{"formula": "bare AlN(10-10)", "case": "surface N atom (bonded to 3 Al, and to Al of the adsorbate; level with the adsorbate-free surface's top heavy atom) beside intact adsorbed AlMe2Cl, coverage 1.08 per nm²", "xc": "r²SCAN+rVV10", "remark": "at best metastable, as a reacted form is lower", "minimum N–Al bond length [Å]": 1.87, "maximum bond distance r_max(N–Al) [Å]": 1.89, "distance from surface N to the bonded Al atom of the adsorbate [Å]": 1.82}